[r²SCAN] Li2Be2O3 in C2/m, no. 12: energy of formation = -2.53 eV per atom
[r2SCAN+rVV10] ThAs2 in I4/mmm, no. 139: energy of formation = -1.21 eV per atom
[r2SCAN+rVV10] 2H-NbSe2 in P6_3/mmc, no. 194 (remark: the magnetic order is undecided): net moment = 0.29 μB per atom
[HSE06] monoclinic Na2CO3: theoretical band gap = 6.01 eV